Computed values

With HISS, we obtain for a regular Si-O bond near the interface of SiO2 on 4H-SiC(11-20) (0.2 Å into the 4H-SiC from interface 1, total charge 0, reaction: Si-O + H2O → Si-OH + H-O) (remark: one path at one site in one model; may include a change elsewhere in the stack; the products have a lower arrangement; not checked against measurements) an energy of the final state relative to the neutral site alone and H2O in the gas of 1.92 eV.